DFT results

Calculations on P213 PtAl(100) on Fm-3m GeTe(100) with r2SCAN+rVV10 (remark: this method failed a lab check: work of separation) yield an ideal work of separation (W_sep) of 1.27 J/m2.
Calculations on InGaAs2(100) (P-4m2) [zincblende (110)] on an InGaP2(112) (P-4m2) [zincblende (110)] substrate, fit 4 with r2SCAN+rVV10 with HSE06 band edges (remark: not checked against measurements) yield a band offset VBM(InGaAs2) − VBM(InGaP2) of 0.56 eV and a band offset CBM(InGaAs2) − CBM(InGaP2) of -0.67 eV.
Calculations on HfPd3 in contact with SiGe(100) with r2SCAN with HSE06 band edges (remark: this method failed its lab check) yield a ΦBn of 0.73 eV and a ΦBp of 0.30 eV.
With HSE06 with spin–orbit coupling, we obtain for In0.0625Al0.9375N/GaN on GaN(0001) (remark: this method failed a lab check: barrier for holes) a band offset VBM(In0.0625Al0.9375N) − VBM(GaN) of -0.521 eV.
With r2SCAN, we obtain for V in contact with ZnS(110) an interfacial energy γ of 0.10 J/m2.
Calculations on PrOBr(001) (P4/nmm) on an AlAs(100) (F-43m) substrate with r2SCAN+rVV10 with HSE06 band edges (remark: 4f levels left out) yield a band offset VBM(PrOBr) − VBM(AlAs) of -2.75 eV and a band offset CBM(PrOBr) − CBM(AlAs) of 0.65 eV.
With r2SCAN, we obtain for amorphous B2O3 on Si (remark: a learned potential made the glass; this method failed its lab check) a ρ (insulator) of 1.553 g/cm^3 and an electronic dielectric constant of the gate insulator of 1.930.
Calculations on Fm-3m Li2S(111) on Cmcm Al2TiO5(010) with r2SCAN+rVV10 yield an ideal work of separation (W_sep) of 0.44 J/m2, a minimum interfacial distance of 1.96 Å and a potential step due to the interface dipole of -0.30 eV.
Calculations on Immm V3B4(110) on I41/amd ScVO4(100) with r2SCAN+rVV10 yield a minimum interfacial distance of 1.50 Å and a potential step due to the interface dipole of -0.25 eV.
Calculations on Ho2O3(110) (Ia-3) on a Dy2O3(110) (Ia-3) substrate with r2SCAN+rVV10 with HSE06 band edges (remark: 4f levels left out) yield a band offset VBM(Ho2O3) − VBM(Dy2O3) of -0.04 eV and a band offset CBM(Ho2O3) − CBM(Dy2O3) of 0.01 eV.
With r2SCAN+rVV10, we obtain for SrSnO3(001) (Pnma) grown on Ga2AsP(100) (P-4m2) [zincblende (110)] an ideal work of separation (W_sep) of 1.40 J/m2, a minimum interfacial distance of 1.95 Å and a potential step due to the interface dipole of -1.17 eV.
With HSE06, we obtain for a substitutional N impurity (Ge or Si site) at the SiO2/Si0.75Ge0.25(001) interface (impurity sheet density 1.66×10¹⁴ cm⁻²) (remark: another sort of site lies lower; a lone dopant may differ; an idealized interface; this method failed its lab check) a dopant energy at the interface relative to that in bulk Si0.75Ge0.25 of -1.34 eV and an upward shift of the SiO2 band edges relative to those of Si0.75Ge0.25 caused by the dopant of -0.10 eV.